- ordered In<sub>0.5</sub>Ga<sub>0.5</sub>P<sub>0.75</sub>As<sub>0.25</sub> [Amm2]: revPBE+D3(BJ) (remark: doubtful: it includes the strain energy of another functional's geometry) In<sub>4</sub>P<sub>3</sub>As–Ga<sub>4</sub>P<sub>3</sub>As mixing energy (Amm2 endmembers as reference) 19.14 meV atom⁻¹